mBJ predicts that Li4BaAs2 [R-3m, no. 166] has a calculated band gap of 1.32 eV.